1. O-covered Ta(110) at a coverage of 9.8 O atoms/nm², starting from the clean surface, 0.92 nm² cell: r²SCAN+rVV10 (remark: from a provisional projection) average O–Ta ICOHP of added O bonded to 3 Ta -4.66 eV, ICOBI_avg (O–Ta) for added O with 3 O–Ta bonds 0.57